First-principles data

Within HISS, TiAu4 (I4/m) is found to have a volume per atom of 16.8 Å3/atom.

Ta3Si (I4/mmm) was studied in r²SCAN, where its volume per atom equals 16.8 Å3/atom.